First-principles data

| Crystal | Symmetry | Case | Method | Remark | Log10 of the vacancies per host atom needed to trap half of the O (100 °C) | Log10 of the vacancies per host atom needed to trap half of the O (400 °C) | Log10 of the vacancies per host atom needed to trap half of the O (800 °C) |
|---|---|---|---|---|---|---|---|
| hexagonal titanium silicon carbide (Ti$_3$SiC$_2$) | P6$_3$/mmc, No. 194 | one O atom captured by the Si monovacancy | PBEsol on rescaled r2SCAN geometries | not checked against measurements; the lowest interstitial has a host atom off its site, which may take a high barrier to reach | -16.5 | -9.3 | -5.9 |
| cubic RuTi | Pm$\bar{3}$m, No. 221 | one O atom captured by the Ti monovacancy | DFT-r2SCAN | not checked against measurements | -17.7 | -10.2 | -6.8 |
| hexagonal Ti$_2$AlN | P6$_3$/mmc, No. 194 | one O atom captured by the N monovacancy | RPBE on rescaled r2SCAN geometries | not checked against measurements | -30.8 | -17.3 | -11.1 |